DFT results

[optB88-vdW//rev-vdW-DF2] Mo(cyclo[C(CH2)CHCHCHCHCH])(PhMe) adsorbed on Mo(110) precovered with 9.1 O per nm², supercell area of 1.75 nm² (remark: the same calculation in rev-vdW-DF2 missed its lab check on clean surfaces; an adsorbate's ring lies on the surface, and has nearly left its metal; it binds differently on the clean surface): change in adsorption energy from the clean surface (positive if weaker) = 1.96 eV
[optB88-vdW//rev-vdW-DF2] Ru(chd)(CO)3 adsorbed on Ru(10-15) precovered with 1.2 chd per nm², 1.69 nm² cell, chd: 1,3-cyclohexadiene (remark: the same calculation in rev-vdW-DF2 missed its lab check on clean surfaces; an adsorbed state may be short-lived; it may split as it lands): change in adsorption energy from the clean surface (positive if weaker) = 0.56 eV